Compound; Symmetry; Case; Method; Share of the heat-carrying phonons' scattering that is by four-phonon collisions at 600 K by the Boltzmann equation in r2SCAN+U [%]
cubic Cr2 O12 Si3 Sr3; Ia-3d; temperature: 600; r2SCAN+U; 5.3